Simulation summary

crystal	space group	case	functional	remark	result
monoclinic MgCd3ZnTe5	Cm	-	DFT-r2SCAN	-	direction-averaged hole mass mh (harmonic mean) 0.265 m₀
rhombohedral InGa3AlP5	R3m	-	DFT-PBEsol	-	direction-averaged hole mass mh (harmonic mean) 0.273 m₀; shear modulus (VRH average) 45.70 GPa; Hill Young's modulus EH 115.3 GPa; elastic constant C11 148.2 GPa; elastic constant C12 48.96 GPa
monoclinic Mo4SeTe7	Pm	under biaxial strain of -0.8% in the (001) plane	SCAN	-	direction-averaged hole mass mh (harmonic mean) 0.757 m₀
rhombohedral NaLiTaVO6	R3	under biaxial strain of -1.2% in the (11-20) plane	DFT (LDA)	-	direction-averaged hole mass mh (harmonic mean) 3.334 m₀; ΔE vs. the undeformed cell 2.683 meV atom⁻¹; average in-plane stress (tensile positive) -3.139 GPa
Sn4S7Se	Pm	-1.5% uniaxial strain along [100]	PBE+D3(BJ)	doubtful	direction-averaged hole mass mh (harmonic mean) 0.730 m₀
rhombohedral MgZn4O5	R3m	-	PBE+D3(BJ)	-	direction-averaged hole mass mh (harmonic mean) 0.547 m₀
MgZnSnO4	Imma	-	DFT-PBEsol	doubtful	direction-averaged hole mass mh (harmonic mean) 2.198 m₀
trigonal TiSiC2	P3m1	-	DFT-r2SCAN	doubtful	direction-averaged hole mass mh (harmonic mean) 0.671 m₀